Computed values

monoclinic Hf₃Zr₂N₄ in No. 12, (110)-oriented surface, 12.1 Å film by HSE06 hybrid DFT → vacuum work function 3.50 eV
tetragonal NiSe in No. 136, (001)-oriented surface, 10.7 Å film by HSE06 hybrid DFT → vacuum work function 5.09 eV